Compound  Symmetry  Theory  Mixing energy relative to NbW3Se4Te4 and NbW3S4Te4 in the Pm structure [meV atom⁻¹]
NbW3Se3STe4  Pm  optB88-vdW  5.140